DFT results

- NpCl₄(110) [No. 141], 14.5 Å film: DFT-PBEsol net magnetic moment 0.6 μB/atom
- Cu₈Zn₂GaGe [No. 2]: DFT-PBEsol mean distance from Ge to its 12 nearest neighbours 2.607 Å
- Hg10SSeTe8 [P1], neutral O interstitial, 40-atom cell, from the pure elements: DFT-HSE06 (remark: doubtful: it includes the strain energy of another functional's geometry) formation energy -0.3 eV
- InGaSSe [No. 156], 2D form, 4 layers: r2SCAN+D3(BJ)-ATM (remark: doubtful) electron affinity 4.5 eV
- PbAt₂ [No. 186], 2D form, 1 layer: mBEEF ionization energy 6.2 eV
- ScZr8, (001) film, about 9 Å thick, with Hf for the outermost Sc: DFT-PBEsol density of states within about 0.2 eV of the Fermi level 2.011 states/eV per atom
- LaZrSbO₆ [No. 149]: DFT-PBEsol elastic constant C33 145.9 GPa, elastic constant C44 56.61 GPa, Poisson's ratio (Hill average) 0.325, longitudinal speed of sound in a polycrystal 5.970 km/s, transverse speed of sound in a polycrystal 3.040 km/s, elastic Debye temperature 417.2 K
- K₄ZnSb₂(112̄0) [No. 166], 14.8 Å film: DFT-r2SCAN electron affinity 2.2 eV
- MgAl₂Se₂S₂ [No. 5]: DFT-PBEsol mean electron effective mass 0.22 m_e
- Mg₃Y₃Ir₂Au [No. 189]: DFT-HSE06 theoretical band gap 0.0 eV
- NaCoF₃ [No. 63], Cl-for-F substitution (site 1 of 2), 1 in 18: DFT-r2SCAN (remark: doubtful: the cell isn't fully relaxed) substitution energy 2.8 eV
- KMnCl₃(001) [No. 11], 8.0 Å film: DFT-r2SCAN (remark: not the ground state) largest spin moment on one atom 4.427 μB
- CaAu₂AgAl₂ [No. 164]: MACE-MPA-0 (machine-learned potential) (remark: without LO-TO splitting) highest zone-center phonon frequency 250 cm-1
- MnPd6Ni [P4/mmm]: DFT-r2SCAN lattice constant a 3.863 Å, lattice constant c 7.743 Å
- LaPdAg₂In₄(101̄0) [No. 166], 5.4 Å film: r2SCAN+SOC work function 3.8 eV
- AuAsTe(010) [No. 8], 4.0 Å film: HSE03+SOC theoretical band gap 0.0 eV